Simulation summary

r²SCAN+rVV10 predicts that m-phase ZrO2 (P21/c) containing gadolinium at 6.25% and niobium at 6.25% of all cations (unstressed, disorder represented by a single Zr28Gd2Nb2O64 quasirandom cell) has a mean Bader charge of Gd of 2.19 e, a mean Bader charge of Zr of 2.68 e, a mean Bader charge of Nb of 2.88 e and a mean Bader charge of O of -1.33 e.
r²SCAN+rVV10 gives Gd-doped tetragonal (P42/nmc) ZrO2 with Gd on 12.5% of cation sites and compensating vacancies on 3.12% of O sites (in-plane cell vectors of the polar phase's (111) plane scaled by 0% biaxial strain, own orientation of lowest energy, one special quasi-random Zr28Gd4O62 cell) (remark: the tetragonal cell is distorted, and is tetragonal only on average) a mean Bader charge of Gd of 2.22 e, a mean Bader charge of Zr of 2.69 e and a mean Bader charge of O of -1.36 e.